Computed values

| compound | space group | theory | magnetisation [T] | spin polarisation at Fermi level [%] |
|---|---|---|---|---|
| Cu12Sb4S13 | I-43m | DFT-r2SCAN | 0.042 | -65 |